Within HSE06, LuNi$_4$Au (space group F$\bar{4}$3m) is found to have a density of states within about 0.2 eV of the Fermi level of 0.485 states/eV per atom.
Within GGA-PBEsol, CsRbCd$_2$Bi$_2$ (space group P4mm) is found to have a density of states within about 0.2 eV of the Fermi level of 0.125 states/eV per atom, a shear modulus (Hill average) of 9.17 GPa, a Young's modulus (Hill average) of 23.43 GPa, an elastic constant C11 of 38.80 GPa, an elastic constant C12 of 10.07 GPa and an elastic constant C13 of 10.72 GPa.
Within AM05, YGe$_3$ (space group Cmcm) (+1.6% biaxial strain in the (010) plane) is found to have a density of states within about 0.2 eV of the Fermi level of 0.335 states/eV per atom.
rock-salt zirconium nitride (-2.4% biaxial strain in the (111) plane) was studied in AM05, where its density of states within about 0.2 eV of the Fermi level equals 0.310 states/eV per atom, its mean Fermi velocity equals 10.23 10⁵ m/s and its mean in-plane stress, positive in tension equals -11.32 GPa.
Within r2SCAN+rVV10, Hf$_3$VN$_4$ (space group Pmmm) (on the lattice of Hf3TiN4) is found to have a density of states within about 0.2 eV of the Fermi level of 0.237 states/eV per atom, a spin polarisation near the Fermi level of -12.54 % and a largest spin moment on one atom of 1.947 μB.
Within vdW-DF2, HfIr$_5$Al$_4$ (space group P4/mmm) is found to have a density of states within about 0.2 eV of the Fermi level of 0.242 states/eV per atom.
BaRuFeO$_6$ (space group P312) was studied in LDA (remark: doubtful), where its density of states within about 0.2 eV of the Fermi level equals 0.487 states/eV per atom, its spin polarisation near the Fermi level equals -2.86 % and its largest spin moment on one atom equals 1.518 μB.
BiIn$_3$S$_2$Te$_4$ (space group R3m) was studied in r2SCAN+D3(BJ)-ATM+SOC, where its density of states within about 0.2 eV of the Fermi level equals 0.130 states/eV per atom.
vanadium diboride (space group R$\bar{3}$m) (-0.8% uniaxial strain along [0001]) was studied in vdW-DF3-opt1, where its density of states within about 0.2 eV of the Fermi level equals 0.193 states/eV per atom.
Si$_3$Al$_5$ (space group Cmmm) was studied in GGA-PBEsol (remark: doubtful), where its density of states within about 0.2 eV of the Fermi level equals 0.382 states/eV per atom.
Within HSE06, Ge$_2$SiC (space group Pmm2) (+1.5% biaxial strain in the (001) plane) is found to have a density of states within about 0.2 eV of the Fermi level of 0.183 states/eV per atom and a mean Fermi velocity of 9.759 10⁵ m/s.
Within r²SCAN, FeBi$_2$ (space group I4/mcm) is found to have a density of states within about 0.2 eV of the Fermi level of 0.677 states/eV per atom, a spin polarisation near the Fermi level of -49.28 %, a shear modulus (Hill average) of 22.88 GPa, a Young's modulus (Hill average) of 61.60 GPa, an elastic constant C11 of 102.1 GPa and an elastic constant C12 of 43.29 GPa.
Ti$_5$Al$_2$ (space group C2/m) (at 3 GPa) was studied in r²SCAN (remark: doubtful: the average over energy may be far from the value at the Fermi level itself, and can even change the other way), where its density of states within about 0.2 eV of the Fermi level equals 0.920 states/eV per atom.
Within LDA, L21 FeCo$_2$Ge (+1.6% uniaxial strain along [111]) is found to have a density of states within about 0.2 eV of the Fermi level of 1.378 states/eV per atom, a mean Fermi velocity of 1.884 10⁵ m/s, a spin polarisation near the Fermi level of -69.93 % and a largest spin moment on one atom of 2.674 μB.
Within BEEF-vdW, ZrPd$_3$Si$_2$ (space group P6/mmm) is found to have a density of states within about 0.2 eV of the Fermi level of 1.069 states/eV per atom.
Mg$_2$Zn$_3$Al (space group R$\bar{3}$m) was studied in r2SCAN+D3(BJ), where its density of states within about 0.2 eV of the Fermi level equals 0.301 states/eV per atom.